Calculated properties

## GaAl$_{5}$As$_{4}$Sb$_{2}$ (P1)
PBE results
E$_{form}$: -0.35 eV atom⁻¹

## AlInCO (P3m1), (11-20) surface, 8.7 Å film
PW91 results
calculated direct gap E$_{g}$,dir: 0.323 eV

## Al$_{2}$NiCo (P4/mmm), (110) slab, 8.0 Å film
r2SCAN results
E$_{vac}$ − E$_{F}$: 4.87 eV

## PtYSb (F-43m), (110) slab, 4.6 Å film
HSE06 results
conduction band minimum below the vacuum level: 3.06 eV

## AlGa$_{2}$N$_{3}$ (Imm2), (010) slab, 14.2 Å film
PBEsol results
mean NN distance: 1.892 Å
z$_{max}$ − z$_{min}$ of the slab's atomic positions: 12.57 Å
minimum nearest-neighbour distance: 1.838 Å

## CdMgSSe (P3m1), (11-20) slab, 6.3 Å film
PBE results
specific surface energy: 0.37 J/m2

## In$_{3}$P$_{2}$As (P3m1), (11-20) slab, 6.3 Å film
PBEsol results
calculated direct gap E$_{g}$,dir: 0.802 eV

## EuGe2-type CaSi$_{2}$, (11-20) slab, 15.5 Å film
r2SCAN results
remark: doubtful: it includes the strain energy of another functional's geometry
specific surface energy: 0.74 J/m2

## FeB-type ZrSi, (010) slab, 5.7 Å film
r2SCAN results
E$_{vac}$ − E$_{F}$: 3.75 eV

## Al$_{4}$MgCdO$_{8}$ (F-43m)
SevenNet-0 (machine-learned potential) results
V/N: 10.3 Å^3/atom

## CoMoSi (F-43m)
PBEsol results
density of electronic states g(E) within roughly 0.2 eV on either side of the Fermi level: 1.330 states/eV per atom
Fermi velocity averaged over the Fermi surface: 1.807 10⁵ m/s
spin polarization P close to the Fermi level: 43.44 %
maximum local spin moment: 0.399 μB

## TiZrHf$_{2}$O$_{8}$ (C222), $\mathrm{N_{O}}$ (next to 1 Hf, 1 Ti and 1 Zr), 1 in 32
r2SCAN results
net spin magnetic moment per cell: 1 μB
maximum local spin moment: 0.591 μB

## Sn$_{2}$S$_{3}$Se (Pmc2$_{1}$), 2D sheet, 1 layer
PBE+D3(BJ) results
energy of cleavage: 0.32 J/m2

## monoclinic NaOH, (010) slab, 6.8 Å film
HSE06@PBE results
calculated direct gap E$_{g}$,dir: 4.417 eV

## L12 NiAu$_{3}$, (111) slab, 4.6 Å film
EAM (force field) results
specific surface energy: 1.03 J/m2

## Ir$_{2}$TiHfSi$_{4}$ (Pm), under +2% of biaxial strain in the (001) plane (on the ordered crystal's own axes)
AM05 results
density of electronic states g(E) within roughly 0.4 eV on either side of the Fermi level: 0.529 states/eV per atom

## Zr$_{4}$CN$_{3}$ (Pm-3m)
PBE results
V/N: 12.4 Å^3/atom

## CdMnTe2 (Cm), neutral Te vacancy (next to 1 Cd and 3 Mn), 32-atom cell
PBEsol results
mean outward relaxation of the nearest neighbours around the defect: -0.403 Å
maximum atomic displacement in the host lattice: 1.281 Å

## PtTiSi$_{2}$ (Pmc2$_{1}$)
PBE results
density of electronic states g(E) within roughly 0.2 eV on either side of the Fermi level: 0.446 states/eV per atom

## Ga$_{3}$In$_{2}$P$_{5}$ (R3m), (11-20) slab, 7.9 Å film
PBEsol results
ionization energy: 5.31 eV

## Si$_{5}$C$_{3}$Ge$_{2}$ (Cm)
PBE results
V/N: 14.0 Å^3/atom

## Pb4GeSeTe4 (R3m)
PET-OMat-S (machine-learned potential) results
V/N: 33.2 Å^3/atom

## SnSiO$_{4}$ (F222)
r2SCAN results
calculated bandgap energy: 3.05 eV

## Zn$_{2}$HgCdSe$_{3}$S (Pm)
PBEsol results
compression modulus: 58 GPa